DFT results

1. tetragonal Cd2SSe in P-4m2, -1.2% (001) biaxial strain: DFT (PBE) harmonic mean of the directional hole effective masses 0.206 m_0, strain energy 1.255 meV atom⁻¹, mean in-plane stress σ∥ (positive = tensile) -0.561 GPa
2. tetragonal Ba2AlTaO6 in P4/mmm: DFT (PBE) (remark: doubtful) harmonic mean of the directional hole effective masses 1.514 m_0
3. rhombohedral Ga5P3As2 in R3m: DFT (PBE) harmonic mean of the directional hole effective masses 0.136 m_0
4. monoclinic InGa3O6 in Cm, -2% (010) biaxial strain: r2SCAN meta-GGA (remark: doubtful) harmonic mean of the directional hole effective masses 1.337 m_0
5. trigonal ZnB2I8 in P-3m1: PBE+D3(BJ) harmonic mean of the directional hole effective masses 1.206 m_0
6. orthorhombic SiO2 in Ama2, -1% (100) biaxial strain: DFT (PBEsol) (remark: doubtful) harmonic mean of the directional hole effective masses 4.330 m_0
7. SrH2 in Pnma, on the lattice of BaH2: PBEsol+D3(BJ) (remark: doubtful) harmonic mean of the directional hole effective masses 2.443 m_0
8. SnWO5 in Cc, -1% uniaxial strain along [010]: TPSS (remark: doubtful) harmonic mean of the directional hole effective masses 8.272 m_0
9. Ru8GeSi7 in R3: DFT (PBE) (remark: doubtful: the gap is so narrow that the bands may be inverted) harmonic mean of the directional hole effective masses 1.340 m_0
10. In2GaP3 in Imm2, -0.75% uniaxial strain along [100]: PBE+D3 harmonic mean of the directional hole effective masses 0.135 m_0, strain energy 0.518 meV atom⁻¹, uniaxial stress (tension positive) -0.729 GPa
11. trigonal NaAgBr2 in P3m1: DFT (PBE) harmonic mean of the directional hole effective masses 1.145 m_0
12. PbSnSeTe in R3m: DFT (PBE) (remark: doubtful: the gap is so narrow that the bands may be inverted) harmonic mean of the directional hole effective masses 0.084 m_0
13. orthorhombic AgTlTeO3 in Iba2, +2.25% shear deformation between [100] and [010]: rev-vdW-DF2 harmonic mean of the directional hole effective masses 4.507 m_0, strain energy 0.224 meV atom⁻¹, shear stress τ 0.174 GPa
14. GaSc2BN4 in P3m1: DFT (PBEsol) harmonic mean of the directional hole effective masses 1.501 m_0
15. cubic perovskite SrTiO3, pressure: 1.5 GPa: DFT (PBEsol) (remark: doubtful) harmonic mean of the directional hole effective masses 1.107 m_0
16. monoclinic HfZr2O6 in C2, +2.4% uniaxial deformation along [100], cell otherwise fixed: r2SCAN+rVV10 (remark: doubtful) harmonic mean of the directional hole effective masses 2.189 m_0